{"formula": "rhombohedral MgCd2ZnO4", "sg": "R3m, No. 160", "case": "neutral Cd-on-Zn antisite defect, 32-atom cell, from the pure elements", "xc": "MACE-MPA-0+D3(BJ) (machine-learned potential)", "defect formation energy [eV]": 0.8}
{"formula": "SnBiSbTe4", "sg": "R3m", "case": "neutral Sb vacancy, 28-atom cell, from the pure elements", "xc": "r2SCAN+rVV10", "remark": "doubtful: it includes the strain energy of another functional's geometry", "defect formation energy [eV]": 1.4}
{"formula": "galena (PbS)", "sg": "Fm-3m, No. 225", "case": "neutral S vacancy defect, 32-atom cell, S-rich", "xc": "SevenNet-0 (machine-learned potential)", "defect formation energy [eV]": 1.5}
{"formula": "Li2TaNbO6", "sg": "R3", "case": "neutral Nb vacancy, 40-atom cell, from the pure elements", "xc": "SevenNet-l3i5 (machine-learned potential)", "defect formation energy [eV]": 16.4}